First-principles data

| formula | space group | system | functional | remark | result |
|---|---|---|---|---|---|
| ZnS | P3m1 | holes | r2SCAN with spin–orbit coupling | - | Seebeck coefficient at 900 K (doping 1e+21 per cm³) 153 μV/K |
| monoclinic BiP5 | #11 | hole transport | HSE06 with spin–orbit coupling | - | Seebeck coefficient at 900 K (doping 1e+19 per cm³) -4 μV/K |
| Rb2KInF6 | I4/m | holes | HSE06 with spin–orbit coupling | The holes are so heavy that they may hop rather than move in bands, which the calculation assumes | Seebeck coefficient at 900 K (doping 1e+18 per cm³) 880 μV/K; Seebeck coefficient at 900 K (doping 1e+19 per cm³) 681 μV/K; Seebeck coefficient at 900 K (doping 1e+20 per cm³) 482 μV/K; Seebeck coefficient at 900 K (doping 1e+21 per cm³) 282 μV/K |
| SrUO4 | R-3m | holes | HSE06 with spin–orbit coupling | - | Seebeck coefficient at 900 K (doping 1e+18 per cm³) 842 μV/K; Seebeck coefficient at 900 K (doping 1e+19 per cm³) 643 μV/K; Seebeck coefficient at 900 K (doping 1e+20 per cm³) 445 μV/K; Seebeck coefficient at 900 K (doping 1e+21 per cm³) 246 μV/K |
| melilite-type La2Be2GeO7 | - | conduction-band electrons | HSE06 with spin–orbit coupling | - | Seebeck coefficient at 900 K (doping 1e+18 per cm³) -557 μV/K; Seebeck coefficient at 900 K (doping 1e+19 per cm³) -360 μV/K; Seebeck coefficient at 900 K (doping 1e+20 per cm³) -176 μV/K; Seebeck coefficient at 900 K (doping 1e+21 per cm³) -51 μV/K |
| monoclinic BiRe2O6 | #15 | conduction-band electrons | HSE06 with spin–orbit coupling | - | Seebeck coefficient at 900 K (doping 1e+21 per cm³) -2 μV/K |
| Tl2PtCl6 | Fm-3m | holes | HSE06 with spin–orbit coupling | - | Seebeck coefficient at 900 K (doping 1e+18 per cm³) 829 μV/K; Seebeck coefficient at 900 K (doping 1e+19 per cm³) 631 μV/K; Seebeck coefficient at 900 K (doping 1e+20 per cm³) 432 μV/K; Seebeck coefficient at 900 K (doping 1e+21 per cm³) 233 μV/K |
| La5Pb3P | P63/mcm | holes | r2SCAN with spin–orbit coupling | The undoped crystal's own electrons and holes change the coefficient by 10 μV/K or more up to 10²⁰ per cm³ at 300 K, up to 10²¹ at 600 K and up to 10²¹ at 900 K, and the second set's often at heavier doping and lower temperature too. Those values, of which some even have their sign reversed, hang on the gap, and on giving electrons and holes the same relaxation time. r2SCAN can close a real gap | Seebeck coefficient at 900 K (doping 1e+21 per cm³) 29 μV/K |
| hexagonal YAl3C3 | #194 | hole transport | r2SCAN with spin–orbit coupling | The undoped crystal's own electrons and holes change the coefficient by 10 μV/K or more up to 10¹⁸ per cm³ at 300 K, up to 10¹⁹ at 600 K and up to 10²⁰ at 900 K, and the second set's often at heavier doping and lower temperature too. Those values, of which some even have their sign reversed, hang on the gap, and on giving electrons and holes the same relaxation time. r2SCAN usually makes a gap too narrow. HSE06 gives these bands a gap of 0.60 eV | Seebeck coefficient at 900 K (doping 1e+19 per cm³) -20 μV/K |
| Ba2GaSnAs | P21/m | electrons | HSE06 with spin–orbit coupling | - | Seebeck coefficient at 900 K (doping 1e+19 per cm³) 0 μV/K |
| rhombohedral Bi3AsTe6 | #160 | conduction-band electrons | HSE06 with spin–orbit coupling | - | Seebeck coefficient at 900 K (doping 1e+18 per cm³) -14 μV/K; Seebeck coefficient at 900 K (doping 1e+19 per cm³) -39 μV/K |
| 2H-strontium nickelate | - | hole transport | HSE06 with spin–orbit coupling | - | Seebeck coefficient at 900 K (doping 1e+18 per cm³) 874 μV/K; Seebeck coefficient at 900 K (doping 1e+19 per cm³) 676 μV/K; Seebeck coefficient at 900 K (doping 1e+20 per cm³) 478 μV/K; Seebeck coefficient at 900 K (doping 1e+21 per cm³) 281 μV/K |
| orthorhombic perovskite barium metaplumbate | - | hole transport | HSE06 with spin–orbit coupling | - | Seebeck coefficient at 900 K (doping 1e+18 per cm³) -56 μV/K; Seebeck coefficient at 900 K (doping 1e+19 per cm³) 212 μV/K; Seebeck coefficient at 900 K (doping 1e+20 per cm³) 345 μV/K; Seebeck coefficient at 900 K (doping 1e+21 per cm³) 159 μV/K |
| trigonal ordered Mg0.2Zn0.8Se | #156 | conduction-band electrons | r2SCAN with spin–orbit coupling | - | Seebeck coefficient at 900 K (doping 1e+18 per cm³) -386 μV/K; Seebeck coefficient at 900 K (doping 1e+19 per cm³) -198 μV/K; Seebeck coefficient at 900 K (doping 1e+20 per cm³) -72 μV/K |
| rucklidgeite (PbBi2Te4) | #166 | hole transport | HSE06 with spin–orbit coupling | - | Seebeck coefficient at 900 K (doping 1e+21 per cm³) 117 μV/K |
| Ta2PdS6 | C2/m | electrons | r2SCAN with spin–orbit coupling | The undoped crystal's own electrons and holes change the coefficient by 10 μV/K or more up to 10²⁰ per cm³ at 300 K, up to 10²⁰ at 600 K and up to 10²¹ at 900 K, and the second set's often at heavier doping and lower temperature too. Those values hang on the overlap, and on giving electrons and holes the same relaxation time. r2SCAN can close a real gap. HSE06 gives these bands a gap of 0.32 eV | Seebeck coefficient at 900 K (doping 1e+18 per cm³) -7 μV/K |